## Nd₂NiMnO₆ in P2₁/c, at 600 K
r2SCAN+U results
a-axis lattice thermal conductivity of a single 100 nm grain: 2.5 W/m-K
intragranular κ_lat along the b axis (grain size 100 nm): 2.2 W/m-K
κ_L ∥ c (within one 100 nm grain): 2.5 W/m-K

## InO (indium monoxide) in I4/mmm, at 600 K
r2SCAN meta-GGA results
a-axis lattice thermal conductivity of a single 100 nm grain: 7.5 W/m-K
intragranular κ_lat along the b axis (grain size 100 nm): 7.5 W/m-K
κ_L ∥ c (within one 100 nm grain): 4.9 W/m-K

## La₃YS₆ in R3̄, at 600 K
r2SCAN+rVV10 results
a-axis lattice thermal conductivity of a single 100 nm grain: 1.4 W/m-K
intragranular κ_lat along the b axis (grain size 100 nm): 1.4 W/m-K
κ_L ∥ c (within one 100 nm grain): 1.2 W/m-K

## Ba₂NiZrS₅ in Cmc2₁, at 300 K
r2SCAN+rVV10 results
a-axis lattice thermal conductivity of a single 100 nm grain: 2.9 W/m-K
intragranular κ_lat along the b axis (grain size 100 nm): 0.68 W/m-K
κ_L ∥ c (within one 100 nm grain): 0.88 W/m-K

## K₂CoF₄ (potassium tetrafluorocobaltate(II)) in C2/m, at 300 K
r2SCAN+U results
a-axis lattice thermal conductivity of a single 100 nm grain: 2.0 W/m-K
intragranular κ_lat along the b axis (grain size 100 nm): 2.0 W/m-K
κ_L ∥ c (within one 100 nm grain): 1.3 W/m-K

## ZnRu2O6 in P321, at 300 K
r2SCAN meta-GGA results
a-axis lattice thermal conductivity of a single 100 nm grain: 5.2 W/m-K
intragranular κ_lat along the b axis (grain size 100 nm): 5.2 W/m-K
κ_L ∥ c (within one 100 nm grain): 6.9 W/m-K

## ErSeI in Pmmn, at 600 K
r2SCAN+rVV10 results
a-axis lattice thermal conductivity of a single 100 nm grain: 1.5 W/m-K
intragranular κ_lat along the b axis (grain size 100 nm): 1.4 W/m-K
κ_L ∥ c (within one 100 nm grain): 0.24 W/m-K

## NiU2O6 in P321, at 600 K
r2SCAN+U results
a-axis lattice thermal conductivity of a single 100 nm grain: 2.1 W/m-K
intragranular κ_lat along the b axis (grain size 100 nm): 2.1 W/m-K
κ_L ∥ c (within one 100 nm grain): 3.0 W/m-K

## rooseveltite (bismuth arsenate), at 300 K
r2SCAN meta-GGA results
a-axis lattice thermal conductivity of a single 100 nm grain: 1.5 W/m-K
intragranular κ_lat along the b axis (grain size 100 nm): 1.0 W/m-K
κ_L ∥ c (within one 100 nm grain): 1.4 W/m-K

## Ba₂CoNbO₆ in I4/mmm, at 600 K
r2SCAN+U results
a-axis lattice thermal conductivity of a single 100 nm grain: 2.0 W/m-K
intragranular κ_lat along the b axis (grain size 100 nm): 2.0 W/m-K
κ_L ∥ c (within one 100 nm grain): 3.2 W/m-K

## Cu₄TiSe₄ in I4̄2m, at 300 K
r2SCAN meta-GGA results
a-axis lattice thermal conductivity of a single 100 nm grain: 1.7 W/m-K
intragranular κ_lat along the b axis (grain size 100 nm): 1.7 W/m-K
κ_L ∥ c (within one 100 nm grain): 1.3 W/m-K

## KNaMnO₂ in Cccm, at 300 K
r2SCAN+U results
a-axis lattice thermal conductivity of a single 100 nm grain: 1.2 W/m-K
intragranular κ_lat along the b axis (grain size 100 nm): 1.2 W/m-K
κ_L ∥ c (within one 100 nm grain): 1.8 W/m-K

## La₃AlO₆ in Cmc2₁, at 600 K
r2SCAN meta-GGA results
a-axis lattice thermal conductivity of a single 100 nm grain: 1.4 W/m-K
intragranular κ_lat along the b axis (grain size 100 nm): 1.2 W/m-K
κ_L ∥ c (within one 100 nm grain): 1.9 W/m-K

## HfTaMoO₆ in P3̄1c, at 600 K
r2SCAN+U results
a-axis lattice thermal conductivity of a single 100 nm grain: 4.1 W/m-K
intragranular κ_lat along the b axis (grain size 100 nm): 4.1 W/m-K
κ_L ∥ c (within one 100 nm grain): 3.0 W/m-K

## Pb₂As₃O₆Br in P2₁/m, at 300 K
r2SCAN meta-GGA results
a-axis lattice thermal conductivity of a single 100 nm grain: 0.53 W/m-K
intragranular κ_lat along the b axis (grain size 100 nm): 1.4 W/m-K
κ_L ∥ c (within one 100 nm grain): 0.33 W/m-K

## SbO2 in Pna21, at 600 K
r2SCAN meta-GGA results
a-axis lattice thermal conductivity of a single 100 nm grain: 3.0 W/m-K
intragranular κ_lat along the b axis (grain size 100 nm): 2.0 W/m-K
κ_L ∥ c (within one 100 nm grain): 2.2 W/m-K